r²SCAN predicts that an O atom (of a hydroxyl; neighbours Zn at 1.96 Å (which has 4 O), In at 2.10 Å (5 O); H at 0.975 Å; 0.97 Å from the defect) at interstitial H (charge -1; as a hydroxyl; nearest metals Zn at 2.4 Å, Zn at 2.5 Å, In at 2.5 Å, In at 2.9 Å and In at 3.3 Å) in amorphous In-Ga-Zn oxide (In:Ga:Zn = 5:1:3) (remark: not checked against measurements; a learned potential made the glass; it may ionize in a larger cell; metals trap two of the electrons, and in HSE06 such forms are almost never as stable as charge +1; includes a lasting rearrangement of the glass; without the cell's charged background, about 0.2 eV higher per unit of positive charge; with the core hole its sign may differ) has an initial-state O 1s binding-energy shift (relative to its element's mean in the defect-free film) of 1.42 eV and an initial-state O 1s binding-energy shift (relative to the same atom without the defect) of 1.09 eV.
RPBE//rev-vdW-DF2 predicts that an adlayer of C6H6 on Mo(321) (1.67 nm² cell) (remark: not checked against measurements; a forced packing, past saturation) has a mean adsorption energy per adsorbate (negative if bound) (3.0 per nm²) of 0.04 eV.
ωB97X-D3(BJ) gives gaseous CdF2⁺ (doublet, cation of: cadmium difluoride) a Hirshfeld charge on the Cd atom of 1.08 e, a least positive Hirshfeld charge on one F atom of -0.28 e, a most positive Hirshfeld charge on one F atom of 0.20 e, a Hirshfeld spin population on the Cd atom of 0.01, a lowest Hirshfeld spin population on one F atom of 0.00 and a highest Hirshfeld spin population on one F atom of 0.99.
PBE0-D3(BJ)//ωB97X-D3(BJ) gives gaseous Al(tBu)Cl2 (name: (tert-butyl)dichloroaluminium) (remark: not checked against measurements) an adiabatic electron affinity of 1.05 eV and an anion vertical detachment energy of 2.03 eV.
LAK on r2SCAN geometries predicts that an In atom (bonded to 5 O; to 6 O without the defect; 2.45 Å from the defect) at an O vacancy holding two H (charge +2; as one H on metal and a hydroxyl; the missing O was bonded to 2 In and 2 Zn; nearest metals In at 2.0 Å, Zn at 2.2 Å, In at 2.4 Å, Zn at 2.7 Å and Zn at 3.1 Å) in amorphous multicomponent oxide with In, Ga and Zn cations in a mole ratio of 3:1:1 (remark: such values missed their lab check, which had only other elements; a learned potential made the glass) has a quadrupole coupling C_Q of ¹¹⁵In of 294 MHz.
optB88-vdW//rev-vdW-DF2 gives the reaction Ta(NH3)Cl5* → TaCl5* + NH3* on N-terminated ε-TaN(10-11) (remark: the same calculation in rev-vdW-DF2 missed its lab check; the barrier may be far too high, as the path may not begin at the reactant's lowest pose; only an estimate, as no saddle converged) an activation barrier from the adsorbed reactant of 0.47 eV.
optB88-vdW//r2SCAN+rVV10 predicts that tetrakis(dimethylamido)hafnium adsorbed on a full inhibitor layer of acetylacetone (enol) (bound by Hacac → C5H7O2* + ½ H2; 2.7 per nm²), less one molecule per cell, on clean cobalt (0001) surface (1.47 nm² of surface per supercell) (remark: not checked against measurements) has a molecular adsorption energy (negative if bound) of -0.71 eV.
r2SCAN+rVV10 gives SiH2(NEt2)2 adsorbed on Si(100)-(2×1), with one F on each dimer atom (coverage 0.42 per nm², intact) a deformation energy of the surface of 0.07 eV, a deformation energy of the adsorbate of 0.04 eV, an interaction energy of the deformed adsorbate and surface of -0.75 eV and a nonlocal dispersion term of the adsorption energy of -0.46 eV.
PBE0-D3(BJ)/SMD//B3LYP-D4 predicts that the oxidation of the Si–Si bond in the silicon cluster model SiH₂(OH)-SiH₂OH by HO₂⁻ in aqueous solution (stepwise oxidative pathway, 1 M etchant, 3 added explicit waters) (remark: this method missed its lab check; the change with temperature is unreliable) has a log10 of the Eyring rate per bond in s⁻¹ (80 °C, 1 mol/L of etchant) of 7.7.
r2SCAN+rVV10 gives SiMe3(NMe2) adsorbed on bare monoclinic WO3(001) (associative (non-dissociative) adsorption at 0.92 nm⁻²) a deformation energy of the surface of 0.45 eV, a deformation energy of the adsorbate of 0.38 eV, an interaction energy of the deformed adsorbate and surface of -1.78 eV and a nonlocal dispersion term of the adsorption energy of -0.66 eV.
r2SCAN+rVV10//rev-vdW-DF2 gives the elementary step W(CH)* + * → W* + CH* on W(110) (remark: this method puts whole depositions too far uphill) a reaction energy (each species adsorbed separately) of -0.45 eV.
r2SCAN on PBEsol geometries predicts that randomly placed interstitial O atoms in NiSi2 (Fm-3m) (2.9 per 100 lattice sites) has a rough share of the projected density of states at the Fermi level (on Ni) of 65 %, a rough share of the projected density of states at the Fermi level (on Si) of 34 % and a rough share of the projected density of states at the Fermi level (on O) of 1 %.
HSE predicts that Y on In's site in bixbyite In2O3 (Ia-3) (charge +1, spin 1/2, on the In site with 6 O at a mean 2.19 Å, about C2 symmetry, nucleus: Y with 6 O at 2.19 to 2.30 Å, part of the defect, 3.69 Å from the atom with the most spin) (remark: the isotropic part lacks core polarization) has a principal ⁸⁹Y hyperfine value (smallest in size) of -0.03 MHz, a principal ⁸⁹Y hyperfine value (middle in size) of 0.03 MHz and a principal ⁸⁹Y hyperfine value (largest in size) of 0.18 MHz.
scalar-relativistic MP2 predicts that an isolated pair of neutral Fe and Hg atoms (lowest electronic state found, relative to the separate atoms) (remark: not checked against measurements) has an interaction energy (0.35 Å apart) of 7475.4 eV, an interaction energy (0.8 Å apart) of 448.1 eV, an interaction energy (0.9 Å apart) of 273.3 eV, an interaction energy (1 Å apart) of 173.3 eV, an interaction energy (1.2 Å apart) of 74.08 eV and an interaction energy (1.3 Å apart) of 49.84 eV.
rev-vdW-DF2 on r2SCAN+rVV10 geometries gives one H2 molecule in amorphous TiO2 (at one cell's bottleneck, in a ring of 5 Ti and 5 O atoms, centred 1.64 Å from the nearest atom of the undisturbed glass, closest contact H to O 1.85 Å) (remark: not checked against measurements; a learned potential made the glass; for the intact gas, which may also react with the glass; a lower path may be missing) a barrier to permeation (highest point of the easiest path through the glass, relative to the free gas) of 1.78 eV and a barrier to diffusion (highest point of the easiest path through the glass, relative to the lowest site) of 1.69 eV.
HSE predicts that O vacancy near the amorphous SiO₂/amorphous InGaZnO₄ interface (model 2) (site in the amorphous SiO₂ film, 5.7 Å off interface 1, CN = 2 (Si)) (remark: one site in one model; one charge is only metastable; this method missed its lab check) has a transition level above valence band of amorphous InGaZnO4 (+2/+1) of 2.92 eV, a transition level below conduction band of amorphous InGaZnO4 (+2/+1) of -0.30 eV, a transition level above valence band of amorphous SiO2 (+2/+1) of 4.08 eV and a transition level below conduction band of amorphous SiO2 (+2/+1) of 3.39 eV.